First-principles data

compound; space group; case; theory; remark; result
RuAl₂; Pmmm; -; r2SCAN+D3(BJ)-ATM+SOC; -; volume per atom 14 Å³ per atom
Hf₃Si₂; P4/mbm; under biaxial strain of -0.5% in the (001) plane; r²SCAN; -; lowest ω_opt(Γ) (< 0 if imaginary) 100.4 cm⁻¹
Zn₃Cd₃SeTe₅; P3m1; -; Stillinger-Weber (force field); -; volume per atom 30 Å³ per atom
LuNa₃Br₆; R3; -; HSE06+BSE; doubtful; "electron–hole binding energy of the lowest direct excitonic state 1.637 eV; photon energy of the first optically allowed exciton resonance 4.175 eV; n(589 nm) with excitonic effects 1.935"
Ir₃Re; P6₃/mmc; -; GGA-PBEsol; -; volume per atom 14 Å³ per atom
B4P3Sb; P3m1; +1% uniaxial strain along [1-100]; r2SCAN+rVV10; doubtful: the gap is so narrow that the bands may be crossed or inverted; calculated Eg^dir 1.253 eV
PtVHf₂; Fm3̄m; -; rMS-RPBEl; -; volume per atom 18 Å³ per atom
Ca₃As₂P; P6̄2m; -; GGA-PBEsol; -; volume per atom 25 Å³ per atom
Zr3Si4C7; R3m; -; r²SCAN; -; volume per atom 13 Å³ per atom
HgNa₂SiSeTe₃; Cm; -; PET-OMat-S (machine-learned potential); -; volume per atom 32 Å³ per atom
PtLa₂CaN; P4/mmm; -; rev-vdW-DF2; doubtful: it includes the strain energy of another functional's geometry; E_form -0.9 eV atom⁻¹
YLaO₂H₂; P4̄m2; m/n superlattice, m = 1, n = 1; r2SCAN+D3(BJ); doubtful; average electron effective mass 0.64 mₑ
BaNaSF; P4/nmm; uniaxial strain ∥ [001]: +1.2%; r²SCAN; -; "lowest ω_opt(Γ) (< 0 if imaginary) 70.32 cm⁻¹; relative permittivity εr (electronic contribution, averaged over directions) 3.440; static refractive index n(0) averaged over directions 1.855; birefringence Δn (ne − no) -0.065"
B4AsP3; P-43m; -; GGA-PBEsol; -; bulk modulus B0 162 GPa
PbSn₃S₈; R3̄; -; rev-vdW-DF2; doubtful: it includes the strain energy of another functional's geometry; formation energy referenced to the Pa3̄ phases of PbS₂ and SnS₂ -0.480 meV atom⁻¹
In₃P₂; R3̄m; fixed In₃As₂ cell; r²SCAN; without LO-TO splitting; top zone-centre optical mode 202 cm⁻¹
Ge₂Sn₄SiC; Amm2; uniaxial strain ∥ [100]: -0.8%; DFT-LDA; -; "density of states within about 0.2 eV of the Fermi energy 0.149 states/eV per atom; total energy per atom referenced to zero strain 0.475 meV atom⁻¹; uniaxial stress (+ tensile, − compressive) -0.701 GPa"
PtRhMnSc; F4̄3m; -; HSE; without LO-TO splitting; top zone-centre optical mode 253 cm⁻¹
RhZr₂Mg; P4mm; -; GGA-PBEsol; -; "C13 70.97 GPa; C33 123.0 GPa; C44 69.16 GPa; intraband plasma frequency ωp (isotropic average) 3.552 eV; intraband plasma energy for polarisation parallel to the basal plane 3.749 eV; Drude ħω_p (c-axis component) 3.121 eV"
calcium silicofluoride; Fm3̄m; -; DFT-LDA; -; average electron effective mass 0.63 mₑ
CaB₂SiO₆; R3̄; (112̄0) in-plane biaxial strain of +2%, no out-of-plane cell relaxation; HSE; -; calculated bandgap 7.7 eV
Al₂AuNb; P4/mmm; -; revTPSS; -; "density of states within about 0.2 eV of the Fermi energy 0.367 states/eV per atom; Fermi-surface average of vF 4.887 10⁵ m/s"
HgCd3Se2Te2; Cmm2; -; GGA-PBEsol; doubtful: the gap is so narrow that the bands may be crossed or inverted; calculated Eg^dir 0.042 eV
Ge₃Sn₆C; R3m; pressure: 6 GPa; r2SCAN+SOC; -; volume per atom 25 Å³ per atom